First-principles data

With HSE06 ΔSCF on r2SCAN+rVV10 geometries, we obtain for a P atom (bonded to 3 H, and to Hf of the surface) of intact adsorbed PH3 on hydroxylated monoclinic HfO2(001) surface (7.6 bridging OH/nm²) (at a coverage of 0.95/nm²) (remark: its lab check passed, but had no case like this) a P 2p3/2 BE (vs. E_vac of the adsorbate-free surface, one-point calibration to experiment) of 136.64 eV.
Calculations on a P atom (bonded to 3 Co of the surface) of reacted PCl3 (split into P (on Co) and 3 × Cl (on Co)) on adsorbate-free Co(0001) (at a coverage of 1.19/nm²) with r2SCAN ΔSCF on r2SCAN+rVV10 geometries (remark: its lab check passed, but had no case like this; other products may be lower) yield a P 2p3/2 core-level binding energy relative to EF (calibrated against one experimental peak) of 127.83 eV.